Computed values

crystal, symmetry, case, functional, remark, result
LaAgCdSb2, P3m1, +4.5% shear strain between [11-20] and [1-100], DFT-PBEsol, -, frequency of the lowest Γ-point optical mode (negative values denote imaginary frequencies) 41.91 cm⁻¹
Zr₂SeS, Imma, -, DFT-r2SCAN, -, frequency of the lowest Γ-point optical mode (negative values denote imaginary frequencies) 32.77 cm⁻¹
MoPt, P6̄m2, -, PET-MAD-S 1.6 (machine-learned potential), -, frequency of the lowest Γ-point optical mode (negative values denote imaginary frequencies) 140.3 cm⁻¹
PbSe₂ (lead diselenide), I4/mcm, -, SOGGA, -, frequency of the lowest Γ-point optical mode (negative values denote imaginary frequencies) -51.87 cm⁻¹
α-germanium monosulfide, -, uniaxial strain ∥ [001]: +1.6%, rVV10, -, frequency of the lowest Γ-point optical mode (negative values denote imaginary frequencies) 42.43 cm⁻¹
Mg₂Zn₅Se₇, R3m, -, DFT-r2SCAN, -, frequency of the lowest Γ-point optical mode (negative values denote imaginary frequencies) 26.46 cm⁻¹; directionally averaged lattice thermal conductivity κ_L at 300 K 11.37 W/m-K; lattice thermal conductivity perpendicular to the c axis at 300 K 12.72 W/m-K; c-axis phonon thermal conductivity κ_ph at T = 300 K 8.665 W/m-K; direction-averaged lattice contribution to the thermal conductivity at 300 K with every element isotopically pure 12.02 W/m-K
Li₃BiSe₃S, Cm, -, PET-MAD-S 1.6 (machine-learned potential), -, frequency of the lowest Γ-point optical mode (negative values denote imaginary frequencies) 55.61 cm⁻¹
CoSb2-type iridium pernitride, -, (010) in-plane biaxial strain of -1.2%, CHGNet 0.3.0 (machine-learned potential), doubtful, frequency of the lowest Γ-point optical mode (negative values denote imaginary frequencies) 74.78 cm⁻¹
Ba3Ca2Bi2O2, P-4m2, -, DFT-HSE06, -, frequency of the lowest Γ-point optical mode (negative values denote imaginary frequencies) -193.0 cm⁻¹
Al₂PBi, Pmc2₁, -, DFT-PBEsol, -, frequency of the lowest Γ-point optical mode (negative values denote imaginary frequencies) 31.45 cm⁻¹; directionally averaged lattice thermal conductivity κ_L at 300 K 15.12 W/m-K; direction-averaged lattice contribution to the thermal conductivity at 300 K with every element isotopically pure 15.12 W/m-K
InBiO₄, P2/c, (001) in-plane biaxial strain of +3%, DFT-PBEsol, -, frequency of the lowest Γ-point optical mode (negative values denote imaginary frequencies) 99.02 cm⁻¹
Ga₄Te₃Se, P3m1, under +2.25% shear between [0001] and [112̄0], HSE06+D3, -, frequency of the lowest Γ-point optical mode (negative values denote imaginary frequencies) 11.78 cm⁻¹
CdBeSeTe, P3m1, -, PET-OMat-S (machine-learned potential), -, frequency of the lowest Γ-point optical mode (negative values denote imaginary frequencies) 23.62 cm⁻¹
CsMgZn₃Sb₃, Pmm2, fixed CsMgZn₃As₃ cell, DFT-r2SCAN, -, frequency of the lowest Γ-point optical mode (negative values denote imaginary frequencies) -36.74 cm⁻¹
BaNiO2, Cmcm, +3.6% shear strain between [001] and [010], rigid-ion Morse (force field), doubtful: it relaxed to a cell whose proportions differ from the given one's by over 8%, frequency of the lowest Γ-point optical mode (negative values denote imaginary frequencies) 52.82 cm⁻¹
AlB₃P₂Sb₂, Cmm2, P = 3 GPa, PET-MAD-S 1.6 (machine-learned potential), -, frequency of the lowest Γ-point optical mode (negative values denote imaginary frequencies) 94.86 cm⁻¹
2H-tungsten ditelluride, -, (0001) in-plane biaxial strain of +2.4%, DFT (LDA), -, frequency of the lowest Γ-point optical mode (negative values denote imaginary frequencies) 25.03 cm⁻¹
Ag₂La₃In, P4/mmm, -, DFT-PBEsol, -, frequency of the lowest Γ-point optical mode (negative values denote imaginary frequencies) 48.14 cm⁻¹
LaLuCo₂Si₂, Imma, uniaxial strain ∥ [100]: -2.4%, DFT-r2SCAN, -, frequency of the lowest Γ-point optical mode (negative values denote imaginary frequencies) 90.86 cm⁻¹
LuTi₂Ga₄, I4/mmm, -, DFT-r2SCAN, -, frequency of the lowest Γ-point optical mode (negative values denote imaginary frequencies) 79.86 cm⁻¹
Ag2HgI4, P-42m, -, DFT-r2SCAN, -, frequency of the lowest Γ-point optical mode (negative values denote imaginary frequencies) 22.63 cm⁻¹; average high-frequency dielectric constant 4.973; zero-frequency electronic refractive index (directional average) 2.230
ScMoV₄, F4̄3m, -, HISS, -, frequency of the lowest Γ-point optical mode (negative values denote imaginary frequencies) -211.6 cm⁻¹
HfCuIn, P63mc, -, SevenNet-l3i5 (machine-learned potential), doubtful: it relaxed to a cell whose proportions differ from the given one's by over 8%, frequency of the lowest Γ-point optical mode (negative values denote imaginary frequencies) 79.24 cm⁻¹
Zn2HgAsI3, Pm, +1.6% biaxial strain in the (010) plane, DFT-PBEsol, -, frequency of the lowest Γ-point optical mode (negative values denote imaginary frequencies) 23.38 cm⁻¹